DFT results

[r2SCAN meta-GGA] Bi₃Ca₃Rh (P2₁/m): total magnetic moment per atom = 0.00 μB/atom
[r²SCAN+rVV10] As₃Au₅Fe₂ (P1): formation energy = 0.06 eV per atom
[r²SCAN+rVV10] AsCs₅I₃K (P4/nmm): average volume per atom = 43.8 Å³ per atom
[r²SCAN+U] MnMoF5 (P1): crystal density = 3.98 g/cc
[r2SCAN meta-GGA] Ge₄La₃Rh₂ (C2/m): B0 = 89 GPa
[derived from the RPA on the volume (on r²SCAN's orbitals)] α-B2O3 (P3121): density (RPA) = 2.55 g/cc; vs experiment: density 2.56 g/cm³ (B2O3-I (hexagonal))
[DFT (PBEsol)] CoMgPd₅V (P4/mmm): average volume per atom = 13.9 Å³ per atom
[r²SCAN+rVV10] Cl₅GeTaY₃ (Pm): formation energy = -2.00 eV per atom
[r2SCAN meta-GGA] Co₂NbW (R3m): crystal density = 12.12 g/cc, energy above the convex hull of competing phases = 74 meV atom⁻¹, cohesive energy per atom = 5.96 eV per atom, total DOS at the Fermi energy = 0.80 per eV per atom
[the RPA on formation and cohesion (on r²SCAN's orbitals)] LiO₃Sc₂ (Cmcm): energy of formation from the elements within the RPA = -3.19 eV per atom, cohesive energy E_coh from ACFDT-RPA = 5.97 eV per atom
[r2SCAN meta-GGA] SnSi3 (P2/m): formation energy = 0.07 eV per atom
[r²SCAN+rVV10] Nb2Ni3P4 (P21/m): average volume per atom = 13.7 Å³ per atom
[r2SCAN meta-GGA] YMn2B2 (I4/mmm): total magnetic moment per atom = 0.00 μB/atom
[r2SCAN meta-GGA] Mo₂O₇Zn (P1): total magnetic moment per atom = 0.00 μB/atom
[r²SCAN+rVV10] Rb3PbO (R-3m): formation energy = -0.72 eV per atom
[r2SCAN meta-GGA] N₃TaWZr₃ (P4/nmm): shear modulus = 130.2 GPa, Young's modulus = 334 GPa